| crystal | symmetry | system | theory | remark | top zone-centre optical mode [cm-1] |
|---|---|---|---|---|---|
| BaInAlGe2 | No. 156 | - | DFT (PBEsol) | without LO-TO splitting | 253 |
| CaBi | P63/mmc | +0.8% biaxial strain in the (0001) plane | PET-OMat-S (machine-learned potential) | without LO-TO splitting | 178 |
| Al2TeS | No. 160 | fixed Ga2TeS cell | hybrid DFT (HSE06) | without LO-TO splitting | 331 |
| CaGeTe2 | No. 166 | under 1 GPa pressure | DFT (PBEsol) | without LO-TO splitting | 201 |
| CaCdSe2 | No. 166 | - | PET-OMat-S+D3(BJ) (machine-learned potential) | without LO-TO splitting | 207 |
| Hf3VN4 | No. 47 | - | MACE-MPA-0 (machine-learned potential) | without LO-TO splitting | 513 |
| InGa3Te2Se2 | No. 160 | - | rVV10 | without LO-TO splitting | 265 |
| L12 Mn3Ge | Pm-3m | -2% biaxial strain in the (001) plane | DFT (PBEsol) | without LO-TO splitting | 315 |